Simulation summary

According to LAK with a full core hole on r2SCAN geometries, an O atom (neighbours Ga at 1.85 Å (which has 4 O), Zn at 1.93 Å (4 O), In at 2.17 Å (6 O); 3.27 Å from the defect) at an O vacancy (charge 0; the missing O was bonded to 1 Ga and 2 Zn; nearest metals Ga at 1.6 Å, Zn at 1.7 Å, Zn at 2.1 Å, Zn at 2.9 Å and Ga at 3.0 Å) in low-density a-InGaZnO4 model with ρ = 5.24 g·cm⁻³ (remark: such values missed their lab check; a learned potential made the glass; includes a lasting rearrangement of the glass) has a chemical shift of the O K absorption edge onset vs. the same atom with the defect absent of 0.42 eV and an O K-edge XAS spectral centroid relative to that of the same atom in the absence of the defect of 0.13 eV.